Simulation summary

HSE06 predicts that Ir4Bi4TeS3 [R3] has a formation energy from the elements of -0.37 eV atom⁻¹.

PBEsol predicts that FeMnS3 [P21/m] has a formation energy from the elements of -0.58 eV atom⁻¹.

r2SCAN predicts that Tl2WF6 [P-3m1] has a formation energy from the elements of -2.26 eV atom⁻¹.

LDA gives CoPtCuAl6 [P4mm] (remark: doubtful: it includes the strain energy of another functional's geometry) a formation energy from the elements of -0.37 eV atom⁻¹.

PBEsol predicts that Nb3Se4 [P63/m] has a formation energy from the elements of -0.94 eV atom⁻¹.

rev-vdW-DF2 gives HfMo2Se4Te2 [P3m1] a formation energy from the elements of -0.65 eV atom⁻¹.

r2SCAN+SOC predicts that Ru3Si2B2 [Cmmm] has a formation energy from the elements of -0.23 eV atom⁻¹.

rVV10 gives Sn3ZnO4 [Amm2] a formation energy from the elements of -1.35 eV atom⁻¹.

LDA gives CaO2 [C2/c] (remark: doubtful: it includes the strain energy of another functional's geometry) a formation energy from the elements of -2.40 eV atom⁻¹. Experimentally, CaO2 (C11, I4/mmm) has a formation enthalpy of -652.7 kJ/mol (298.15 K).

SevenNet-0 (machine-learned potential) gives Mg4RhCd2Ag [R-3m] a formation energy from the elements of -0.24 eV atom⁻¹.

PBEsol predicts that TaMoCo5Ni [P4/mmm] has a formation energy from the elements of -0.18 eV atom⁻¹.

vdW-DF predicts that Ta2Pt2S6TeSe [Cm] (remark: doubtful: it includes the strain energy of another functional's geometry) has a formation energy from the elements of -0.60 eV atom⁻¹.

SOGGA predicts that Ti2V2SSe7 [P3m1] (remark: doubtful: it includes the strain energy of another functional's geometry) has a formation energy from the elements of -0.86 eV atom⁻¹.

r2SCAN+rVV10 predicts that Ba2AgIn4Al3 [P-4m2] has a formation energy from the elements of -0.38 eV atom⁻¹.

r2SCAN predicts that Y4SnPTe2 [Imma] has a formation energy from the elements of -1.46 eV atom⁻¹.

LDA gives WGe2 [P6222] a formation energy from the elements of 0.04 eV atom⁻¹.